Computed values

LAK on r²SCAN geometries gives an O atom (bonded to 1 In, 2 Ga and 1 Zn; 3.54 Å from the defect) at interstitial H (charge -1; as a hydroxyl; nearest metals Ga at 2.4 Å, Ga at 2.4 Å, In at 2.6 Å, In at 2.6 Å and Ga at 3.0 Å) in amorphous In-Ga-Zn-O (In:Ga:Zn = 1:3:2) (remark: such values missed their lab check; a learned potential made the glass; it may ionize in a larger cell; metals trap two of the electrons, and in HSE06 such forms are almost never as stable as charge +1; the sign means little, as η is near 1) a ¹⁷O NMR quadrupolar coupling parameter C_Q of 2.88 MHz.